DFT results

According to HSE06 hybrid DFT, Sr2Ag(BO3)2 (C2/m) has a theoretical band gap of 2.06 eV.
At the r2SCAN meta-GGA level, Ba3Al2Ge2 (Immm) shows a theoretical band gap of 0.00 eV.
According to HSE06 hybrid DFT, IrF3 (R-3c) has a theoretical band gap of 3.23 eV.
According to HSE06 hybrid DFT, Ba2Zn2Ga2Cr7Sn2O22 (P-3m1) has a theoretical band gap of 0.00 eV.
At the HSE06 hybrid DFT level, Pb(N3)Br (Pnma) shows a theoretical band gap of 3.51 eV.
At the HSE06 hybrid DFT level, Rb3YSb2O6 (P-3m1) shows a theoretical band gap of 3.86 eV.
At the HSE06 hybrid DFT level, Li2NbF6 (P-31m) shows a theoretical band gap of 2.30 eV.
According to r2SCAN meta-GGA, Sr3Ca2 (R-3m) has a theoretical band gap of 0.00 eV.